DFT results

PBE+D3(BJ) run on In2S3, sheet, two layers, parallel, S over a deeper S finished: lattice constant a = 3.806 Å, mean distance to the nearest neighbour = 2.583 Å, height between the outermost atoms = 14.88 Å, spacing of the two layers' centres = 8.832 Å
DFT-PBE run on cubic CsTlCl3 (#225) finished: lattice constant a = 11.34 Å, density = 4.042 g/cm³, mean distance to the nearest neighbour = 2.955 Å, mean distance from Tl to its 6 nearest neighbours = 2.835 Å
PBE+D3(BJ) run on CdInAlS4, sheet, double layer, interlayer rotation 180°, S–S eclipsed across the interface finished: lattice constant a = 3.832 Å, mean distance to the nearest neighbour = 2.375 Å, height between the outermost atoms = 22.73 Å, spacing of the two layers' centres = 13.23 Å
rev-vdW-DF2 run on CoBr2, sheet, two monolayers in the same orientation, bromine above bromine finished: lattice constant a = 3.677 Å, mean distance to the nearest neighbour = 2.566 Å, height between the outermost atoms = 9.523 Å, spacing of the two layers' centres = 6.640 Å
PBE+D3(BJ) run on TaSnSe4 (P2/m) finished: lattice constant a = 5.906 Å, lattice constant b = 3.630 Å, lattice constant c = 6.776 Å, density = 7.037 g/cm³, mean distance to the nearest neighbour = 2.621 Å, β of the conventional cell = 91.29 °
DFT-r2SCAN run on Zn4S3Se (Cm) finished: lattice constant a = 12.80 Å, lattice constant b = 3.858 Å, lattice constant c = 6.680 Å, density = 4.465 g/cm³, mean distance to the nearest neighbour = 2.343 Å, β of the conventional cell = 100.0 °
PBE+D3(BJ) run on WSeTe, sheet, two layers, turned 180°, Te over W finished: lattice constant a = 3.385 Å, mean distance to the nearest neighbour = 2.603 Å, height between the outermost atoms = 10.15 Å, spacing of the two layers' centres = 6.633 Å
DFT-PBE run on orthorhombic ScNbO4 (#65) finished: lattice constant a = 6.708 Å, lattice constant b = 6.921 Å, lattice constant c = 3.136 Å, density = 4.605 g/cm³, mean distance to the nearest neighbour = 2.008 Å, mean distance from Nb to its 6 nearest neighbours = 2.008 Å